Simulation summary

[scattering in proportion to the density of states in r2SCAN with spin-orbit coupling] cubic RbK₂As [Fm-3m], temperature: 600, doping: 21: Seebeck coefficient at 600 K and a hole concentration of 10²¹ cm⁻³ with a scattering rate proportional to the density of states = 169 μV/K